DFT results

Within r2SCAN+rVV10, NaScIn$_2$I$_6$ (R3) is found to have a nearest neighbours (Sc–I) of 2.87 Å, a nearest neighbours (Na–I) of 3.09 Å and a nearest neighbours (In–I) of 3.45 Å.

Within r2SCAN+rVV10, AuAt (C2/m) is found to have a nearest neighbours (Au–At) of 2.72 Å.

Li$_2$Ni$_3$AsO$_8$ (R-3) was studied in r2SCAN+U, where its nearest neighbours (As–O) equals 1.84 Å, its nearest neighbours (Ni–O) equals 1.88 Å and its nearest neighbours (Li–O) equals 1.95 Å.

La$_2$NiPd$_4$As$_3$ (P-4m2) was studied in DFT-r2SCAN, where its nearest neighbours (Ni–Pd) equals 2.47 Å, its nearest neighbours (Pd–As) equals 2.47 Å and its nearest neighbours (La–As) equals 3.30 Å.

RbGa(SeO$_3$)(SeO$_4$) (R-3m) was studied in DFT-r2SCAN, where its nearest neighbours (Se–O) equals 1.61 Å, its nearest neighbours (Ga–O) equals 1.91 Å and its nearest neighbours (Rb–O) equals 3.13 Å.

CrSb$_2$ (C2/c) was studied in DFT-r2SCAN, where its nearest neighbours (Cr–Sb) equals 2.75 Å.

Within DFT-r2SCAN, Hf$_2$Ni$_2$Sn (Cmmm) is found to have a nearest neighbours (Ni–Ni) of 2.45 Å, a nearest neighbours (Ni–Sn) of 2.56 Å and a nearest neighbours (Hf–Ni) of 2.66 Å.

Within DFT-r2SCAN, Pt$_8$Si$_2$B (C2/m) is found to have a nearest neighbours (Pt–B) of 2.20 Å and a nearest neighbours (Pt–Si) of 2.36 Å.

Within DFT-r2SCAN, La2Pd3P (Fmmm) is found to have a nearest neighbours (Pd–P) of 2.39 Å and a nearest neighbours (La–Pd) of 3.14 Å.

Within DFT-r2SCAN, Mn$_5$Pd$_6$Al (Immm) is found to have a nearest neighbours (Pd–Al) of 2.63 Å and a nearest neighbours (Mn–Pd) of 2.67 Å.

Within DFT-r2SCAN, ZrNb$_2$ (P6$_3$/mmc) is found to have a nearest neighbours (Nb–Nb) of 2.71 Å and a nearest neighbours (Zr–Nb) of 3.20 Å.

Sr$_2$CaPd$_4$Sb$_3$ (P-4m2) was studied in DFT-r2SCAN, where its nearest neighbours (Pd–Sb) equals 2.61 Å, its nearest neighbours (Ca–Pd) equals 2.81 Å and its nearest neighbours (Sr–Pd) equals 3.43 Å.

ZnHfCl6 (P-31c) was studied in r2SCAN+rVV10, where its nearest neighbours (Hf–Cl) equals 2.45 Å and its nearest neighbours (Zn–Cl) equals 2.46 Å.

RbF·2H$_2$O (Pmc2$_1$) was studied in r2SCAN+rVV10, where its nearest neighbours (O–H) equals 0.98 Å, its nearest neighbours (H–F) equals 1.69 Å and its nearest neighbours (Rb–O) equals 2.83 Å.

Within DFT-r2SCAN, Sc3Mg3Pt2Au (P-62m) is found to have a nearest neighbours (Mg–Au) of 2.68 Å, a nearest neighbours (Mg–Pt) of 2.71 Å and a nearest neighbours (Sc–Pt) of 2.91 Å.

Within DFT-r2SCAN, Sr$_2$MgZn (P4/mmm) is found to have a nearest neighbours (Sr–Zn) of 3.38 Å and a nearest neighbours (Sr–Mg) of 3.63 Å.

Within DFT-r2SCAN, La$_2$FeIrSi$_4$ (Amm2) is found to have a nearest neighbours (Fe–Si) of 2.34 Å, a nearest neighbours (Ir–Si) of 2.35 Å, a nearest neighbours (Si–Si) of 2.41 Å and a nearest neighbours (La–Si) of 3.15 Å.

Mg6Rh5In (Immm) was studied in DFT-r2SCAN, where its nearest neighbours (Mg–Rh) equals 2.62 Å and its nearest neighbours (Mg–In) equals 2.86 Å.

Within DFT-r2SCAN, Y$_2$Pd$_2$Sn (C2/c) is found to have a nearest neighbours (Pd–Pd) of 2.66 Å, a nearest neighbours (Pd–Sn) of 2.77 Å and a nearest neighbours (Y–Pd) of 2.90 Å.

Within DFT-r2SCAN, La$_2$Fe$_4$Sb$_5$ (Cm) is found to have a nearest neighbours (Fe–Fe) of 2.38 Å, a nearest neighbours (Fe–Sb) of 2.54 Å, a nearest neighbours (Sb–Sb) of 3.11 Å and a nearest neighbours (La–Sb) of 3.32 Å.

BaCaVF$_7$ (P2$_1$/c) was studied in r2SCAN+U, where its nearest neighbours (V–F) equals 1.89 Å, its nearest neighbours (Ca–F) equals 2.21 Å and its nearest neighbours (Ba–F) equals 2.60 Å.

Ba2MgPoO6 (Fm-3m) was studied in DFT-r2SCAN, where its nearest neighbours (Po–O) equals 2.04 Å, its nearest neighbours (Mg–O) equals 2.11 Å and its nearest neighbours (Ba–O) equals 2.93 Å.

Within r2SCAN+rVV10, C$_{14}$H$_{12}$Cl$_2$O$_2$ (P-1) is found to have a nearest neighbours (C–H) of 1.08 Å, a nearest neighbours (C–O) of 1.22 Å, a nearest neighbours (C–C) of 1.36 Å and a nearest neighbours (C–Cl) of 1.75 Å.

Within r2SCAN+rVV10, NaCaB$_5$O$_6$(OH)$_6$·5H$_2$O (P-1) is found to have a nearest neighbours (H–O) of 0.97 Å, a nearest neighbours (B–O) of 1.35 Å, a nearest neighbours (Na–O) of 2.33 Å and a nearest neighbours (Ca–O) of 2.39 Å.

Ba3ErRu2O9 (P63/mmc) was studied in DFT-r2SCAN, where its nearest neighbours (Ru–O) equals 1.93 Å, its nearest neighbours (Er–O) equals 2.19 Å and its nearest neighbours (Ba–O) equals 2.86 Å.

Within DFT-r2SCAN, Rh$_2$ZnIn (P4/mmm) is found to have a nearest neighbours (Rh–Zn) of 2.63 Å and a nearest neighbours (Rh–In) of 2.74 Å.

Within DFT-r2SCAN, Nb6Ru5Ir (Cm) is found to have a nearest neighbours (Nb–Ru) of 2.61 Å, a nearest neighbours (Nb–Ir) of 2.68 Å and a nearest neighbours (Nb–Nb) of 2.76 Å.

Within DFT-r2SCAN, LiNbSeS (P-3m1) is found to have a nearest neighbours (Nb–S) of 2.52 Å, a nearest neighbours (Li–S) of 2.58 Å, a nearest neighbours (Nb–Se) of 2.61 Å and a nearest neighbours (Li–Se) of 2.65 Å.

Li$_3$InU$_3$Se$_8$ (R-3m) was studied in DFT-r2SCAN, where its nearest neighbours (In–Se) equals 2.81 Å, its nearest neighbours (Li–Se) equals 2.85 Å and its nearest neighbours (U–Se) equals 2.90 Å.

Ba2CePuO6 (P21/c) was studied in DFT-r2SCAN, where its nearest neighbours (Pu–O) equals 2.22 Å, its nearest neighbours (Ce–O) equals 2.25 Å and its nearest neighbours (Ba–O) equals 2.70 Å.

Within DFT-r2SCAN, Ag5Ga4 (Immm) is found to have a nearest neighbours (Ag–Ga) of 2.83 Å and a nearest neighbours (Ag–Ag) of 2.85 Å.

Within DFT-r2SCAN, Sc$_2$Hf$_4$In$_3$N$_3$ (C2/c) is found to have a nearest neighbours (Hf–N) of 2.22 Å, a nearest neighbours (Sc–N) of 2.25 Å and a nearest neighbours (Hf–In) of 3.08 Å.